## MgCd3S2Se2 (R3m)
DFT-PBEsol results
electron band mass: 0.11 m_e

## Be3Mg3Se4Te2 (P3m1)
DFT-HSE06 results
electron band mass: 0.23 m_e